crystal; space group; system; theory; result
Ag₂InAlSeS₃; P1; -; HSE06; calculated smallest direct gap 2.079 eV
VMo₃; Fm3̄m; on the lattice of NbMo3; HSE06; "DOS near EF (about ±0.2 eV) 0.407 states/eV per atom; average Fermi velocity 7.677 10⁵ m/s"
PdSb2; Pnnm; +2.4% uniaxial strain along [010], other dimensions held; vdW-DF3-opt2; "DOS near EF (about ±0.2 eV) 0.419 states/eV per atom; strain-induced change in total energy 6.833 meV/atom; σ (uniaxial, tension positive) 3.661 GPa"
SnGe3Te4; P3m1; -; rVV10; wavenumber of the lowest-lying optical phonon at the Brillouin zone centre (negative if imaginary) 37.94 cm-1
Sc₄NO₃; Pm3̄m; -; r2SCAN; "cell parameter a 4.454 Å; crystal density 4.545 g cm⁻³; average nearest-neighbor distance 2.227 Å"
AlIn₃N₂PAs; Cm; -; PBEsol; volume 19 Å3/atom
Rb4SnPbAs4; I222; -; r2SCAN; "mh* (harmonic average over directions) 1.235 m₀; largest normal-mode wavenumber at the simulation cell's Brillouin-zone center 213.5 cm-1; mixing energy relative to Rb₂SnAs₂ and Rb₂PbAs₂ in the Ibam structure 1.121 meV/atom"
KCdClBr₂; P2₁/m; -; WC; electron band mass 0.38 m₀